Calculated properties

Calculations on a C atom (in CH3AlCl; bonded to 3 H and Al) of reacted AlMe2Cl (split into CH3AlCl2 (with Cl from the slab, on Cl) and CH3 (on Si)) on α-cristobalite SiO2(101) with 4.9 Cl per nm² (coverage 0.61 per nm²) with PBEsol ΔSCF on r2SCAN+rVV10 geometries (remark: not checked against measurements; other products may be lower) yield a C 1s core-level shift (CLS) referenced to C coordinated by 3 H and Al in the free AlMe2Cl molecule of -0.84 eV.

With r2SCAN ΔSCF on r2SCAN+rVV10 geometries, we obtain for a C atom (in C4H10O3P; bonded to 3 H and C) of reacted BuPO3H2 (split into C4H10O3P (on Hf) and H (on O)) on amorphous HfO₂ bearing 6.7 OH groups per square nanometer (coverage 0.42 per nm²) (remark: not checked against measurements; one small patch, and a learned potential made the glass; other products may be lower) a core-level C 1s binding-energy shift (relative to C bonded to 3 H and C in gaseous BuPO3H2) of -1.07 eV, an initial-state part of the C 1s shift (relative to C bonded to 3 H and C in gaseous BuPO3H2) of -0.11 eV and a final-state (screening) part of the C 1s shift (relative to C bonded to 3 H and C in gaseous BuPO3H2) of -0.96 eV.

With r2SCAN ΔSCF on r2SCAN+rVV10 geometries, we obtain for a C atom (bonded to 3 H and N; one of 10 alike) of intact adsorbed Ta(NMe2)5 on Ru(0001)-(2×2) with 0.25 ML of O in hcp sites (coverage 0.99 per nm²) (remark: not checked against measurements; the hole is probably overscreened in this small cell) a C 1s BE shift (adsorbate-free surface WF added, ref. C bonded to 3 H and N in PDMAT gas) of 0.15 eV.

Calculations on a C atom (bonded to 3 H and Al; one of 2 alike) of intact adsorbed AlMe3 on clean a-Al₂O₃ slab (coverage 0.90 per nm²) with HSE06 ΔSCF on r2SCAN+rVV10 geometries (remark: not checked against measurements; one small patch, and a learned potential made the glass; at best metastable, as a reacted form is lower) yield a chemical shift of the carbon 1s binding energy relative to carbon bound to 3 H and Al in vapour-phase trimethylaluminium of -0.47 eV.